Calculated properties

Q: What does GFN1-xTB (tight binding) give for InGa4AlP6 (P3m1) (remark: without LO-TO splitting)?
A: The ω$_{max}$(Γ) is 398 cm⁻¹.

Task: estimate the PET-OMAD-S (machine-learned potential) result for ZnAg$_{5}$ (P4/mmm) (remark: without LO-TO splitting).
Answer: ω$_{max}$(Γ) 184 cm⁻¹

Q: What does EAM (force field) give for WPt$_{5}$ (P$\bar{6}$2m) (+2% axial strain in the [1$\bar{1}$00] direction) (remark: without LO-TO splitting)?
A: The ω$_{max}$(Γ) is 148 cm⁻¹.

Q: What does HSE06 give for V$_{2}$PdSi$_{2}$ (Immm) (remark: without LO-TO splitting)?
A: The ω$_{max}$(Γ) is 504 cm⁻¹.

Task: estimate the PBEsol result for Ca$_{2}$NCl (R$\bar{3}$m) (remark: without LO-TO splitting).
Answer: ω$_{max}$(Γ) 431 cm⁻¹

Task: estimate the rVV10 result for InAsS$_{3}$ (C2/m) (remark: without LO-TO splitting).
Answer: ω$_{max}$(Γ) 327 cm⁻¹

Q: What does PBEsol give for Ba$_{2}$SnTe$_{3}$ (P$\bar{3}$m1) (remark: without LO-TO splitting)?
A: The ω$_{max}$(Γ) is 126 cm⁻¹.

Task: estimate the r2SCAN result for MgAg$_{2}$TiSe$_{4}$ (I$\bar{4}$) (+0.75% [110]/[001] shear strain) (remark: without LO-TO splitting).
Answer: ω$_{max}$(Γ) 322 cm⁻¹

Q: What does PET-OMat-S (machine-learned potential) give for Li2CaBr4 (C2/m) (remark: without LO-TO splitting)?
A: The ω$_{max}$(Γ) is 335 cm⁻¹.

Task: estimate the GFN1-xTB (tight binding) result for Al3PAs2 (I-4m2) (remark: without LO-TO splitting).
Answer: ω$_{max}$(Γ) 401 cm⁻¹

Q: What does PBEsol give for MgZn$_{3}$O$_{4}$ (R$\bar{3}$m) (external pressure of 8 GPa) (remark: without LO-TO splitting)?
A: The ω$_{max}$(Γ) is 607 cm⁻¹.

Q: What does PBEsol give for L12 Fe$_{3}$Ga (Pm$\bar{3}$m) (+1.5% [001]/[110] shear strain) (remark: without LO-TO splitting)?
A: The ω$_{max}$(Γ) is 302 cm⁻¹.

Q: What does PBEsol give for CoCuGa$_{2}$ (I$\bar{4}$m2) (remark: without LO-TO splitting)?
A: The ω$_{max}$(Γ) is 238 cm⁻¹.

Q: What does r2SCAN give for Cd$_{6}$PtAg (Amm2) (remark: without LO-TO splitting)?
A: The ω$_{max}$(Γ) is 163 cm⁻¹.

Q: What does PET-MAD-S 1.6 (machine-learned potential) give for Au$_{4}$SnSiBi$_{4}$ (Pm) (under biaxial strain of +0.75% in the (001) plane) (remark: without LO-TO splitting)?
A: The ω$_{max}$(Γ) is 322 cm⁻¹.

Task: estimate the r²SCAN+D3(BJ) result for TaPt2S3Se3 (P3m1) (-0.8% uniaxial strain along [1-100]) (remark: without LO-TO splitting).
Answer: ω$_{max}$(Γ) 341 cm⁻¹